Computed values

When rhombohedral CaSrF2 (#166) is calculated with DFT-PBEsol, the E_form is -2.80 eV/atom.

When orthorhombic GaAlNSb (#26) is calculated with DFT-PBEsol, the E_form is -0.26 eV/atom.

We ran RPA@r2SCAN on hexagonal ZrSe (#186) (remark: doubtful: it includes the strain energy of another functional's geometry) and found that its E_form is -0.94 eV/atom.

When orthorhombic In3BP3Sb (#38) is calculated with DFT-HSE06, the E_form is -0.10 eV/atom.